rock salt-derived NbMg2N3 in C2/m, No. 12 was studied in derived from r2SCAN and from AFQMC on cohesion (with the RPA's size correction), where its cohesive energy per volume by AFQMC equals 0.512 eV/Å³.
zinc aluminate spinel was studied in derived from r2SCAN and from AFQMC on cohesion (with the RPA's size correction), where its cohesive energy per volume by AFQMC equals 0.613 eV/Å³.
Within derived from r2SCAN and from AFQMC on cohesion (with the RPA's size correction), Ca2Mg(BO3)2 in C2/m is found to have a cohesive energy per volume by AFQMC of 0.597 eV/Å³.
Within derived from r2SCAN and from AFQMC on cohesion (with the RPA's size correction), Mg2AsN3 in Cmc21, No. 36 is found to have a cohesive energy per volume by AFQMC of 0.346 eV/Å³.